Simulation summary

r2SCAN-D4/SMD//B3LYP-D4 with no outer waters run on aqueous conversion of [Bi(NO3)(H2O)7]²⁺ (square antiprismatic, singlet, ligand bound by 1 O) to [Bi(NO3)(H2O)5]²⁺ (pentagonal bipyramidal, singlet, ligand bound by 2 O), balanced by liquid water; ligand, in any protonation state: nitrate (remark: not checked against measurements) finished: standard Gibbs free energy change at 25 °C = 12.1 kJ mol⁻¹
CCSD(T)//ωB97X-D3(BJ) run on gas-phase ionizing electron–OCH₂CF₃ collision yielding O + CF₃CH₂⁺ + 2e with the ion in a rearranged structure, parent molecule: 2,2,2-trifluoroethoxyl radical (remark: not checked against measurements) finished: Eth (thermochemical, 0 K) = 12.84 eV
r²SCAN run on Au (space group Fm3̄m, No. 225), under [110] uniaxial tensile stress finished: transverse strain perpendicular to the loading direction and to [001] at 1% tensile strain = -0.1 %, transverse strain perpendicular to the loading direction and to [001] at 2.5% tensile strain = -0.1 %, transverse strain perpendicular to the loading direction and to [001] at 3.1% tensile strain = -0.2 %, transverse strain perpendicular to the loading direction and to [001] at 3.8% tensile strain = -0.2 %, transverse strain perpendicular to the loading direction and to [001] at 4.3% tensile strain = -0.2 %, transverse strain perpendicular to the loading direction and to [001] at 5% tensile strain = -0.2 %
r²SCAN run on the Si vacancy on Si-terminated C54 TiSi2(111), ideal cut, with a the shortest axis and c the longest (remark: not checked against measurements; another, rearranged cut of this plane is lower; the path runs obliquely to this direction) finished: hTST prefactor for jumps across [1̄10] = 14 THz, modulus of the imaginary normal-mode frequency at the saddle-point configuration, across [1̄10] = 2.1 THz